Simulation summary

[r2SCAN] interstitial H in amorphous Sn-Zn oxide (Sn:Zn = 1:2), mean over sites, Fermi level at the conduction band minimum, against ½H2 (remark: a learned potential made the glass; not checked against measurements): charged-state formation energy (q = +1) = -0.89 eV
[r²SCAN+rVV10//rev-vdW-DF2] atomic H adsorbed on Ru(0001) precovered with 1.9 cod per nm², 1.59 nm² cell, cod: 1,5-cyclooctadiene (remark: the same calculation in rev-vdW-DF2 missed its lab check on clean surfaces): E_f [reference species: H2(g)] = -0.57 eV
[rev-vdW-DF2] O adatom on Al/Ir-terminated IrAl(110) pre-dosed with Al at 11.7 nm⁻², surface cell area 1.02 nm² (remark: this method missed its lab check on clean surfaces): ΔE_form (ref. H2O(g) and H2(g)) = -2.08 eV, weakening of adsorption relative to the clean surface (positive if weaker) = -1.71 eV
[rev-vdW-DF2] CH2CC on Co/Si-terminated CoSi2(110) (remark: this method missed its lab check): ΔE_form (ref. CH4(g) and H2(g)) = 4.10 eV
[HSE06] Cl on O's site in amorphous InGaZnO4 (cooled at 270 K/ps), at an O site originally bonded to Zn at 1.87 Å, Zn at 1.98 Å, In at 2.08 Å, In at 2.22 Å, Fermi level at the conduction band minimum, against ½Cl2 and ½O2 (remark: a learned potential made the glass; not checked against measurements; one site in one model; includes a lasting rearrangement of the glass): charged-state formation energy (q = +1) = 0.89 eV
[r²SCAN+rVV10//rev-vdW-DF2] surface-bound cyclo-C(CH3)(SiI)CHCHCHCH on Si-terminated, (210)-oriented HfSi (unit cell with b < c < a) (remark: the same calculation in rev-vdW-DF2 missed its lab check; some starts fell apart, so it may be short-lived): energy of formation from CH4(g), SiH4(g), HI(g) and H2(g) = 4.54 eV
[HISS] interstitial O at the interfaces of SiO2 with both polar surfaces of 4H-SiC, 0.3 Å into the 4H-SiC from interface 1, the Si face, (0001), of 4H-SiC against SiO2, bonded to 1 C + 1 Si at charge 0, bonded to 2 Si at charge -2, Fermi level at the VBM of 4H-SiC, against O2 molecules (remark: one site in one model; its rebonding leaves an atom further out short of a bond; not checked against measurements): ΔHf (q = -1) = 2.83 eV
[r²SCAN+rVV10//rev-vdW-DF2] Hf(NH3)Br2 on Hf/N-terminated HfN(100) (remark: the same calculation in rev-vdW-DF2 missed its lab check): formation energy relative to Hf(s), HBr(g), NH3(g) and H2(g) = -5.90 eV
[r²SCAN+rVV10//rev-vdW-DF2] adsorbed SiH3SiH2 on Rh(111) bearing 1.3 preadsorbed 1,1,1,5,5,5-hexafluoroacetylacetonate (hfac) groups per nm², 1.57 nm² cell, hfac: hexafluoroacetylacetonate (remark: the same calculation in rev-vdW-DF2 missed its lab check on clean surfaces; the slab's lower magnetic state isn't used): ΔE_form (ref. SiH4(g) and H2(g)) = -2.97 eV
[rev-vdW-DF2] Al(N(CH3)3) adsorbed on Al-terminated NiAl(100) (remark: this method missed its lab check): formation energy relative to Al(s), CH4(g), NH3(g) and H2(g) = 0.90 eV
[optB88-vdW//rev-vdW-DF2] CH2C(C)O adsorbed on Al/Cu-terminated η2-CuAl(001) (axes b < c < a) (remark: the same calculation in rev-vdW-DF2 missed its lab check): E_form (ref. CH4(g), H2O(g), H2(g)) = 2.71 eV
[r²SCAN+rVV10//rev-vdW-DF2] atomic Si adsorbed on Si-terminated Mo3Si(110) precovered with 5.9 O per nm², 1.35 nm² cell (remark: the same calculation in rev-vdW-DF2 missed its lab check on clean surfaces): ΔE_form (ref. SiH4(g) and H2(g)) = -0.38 eV, weakening of adsorption relative to the clean surface (positive if weaker) = 0.14 eV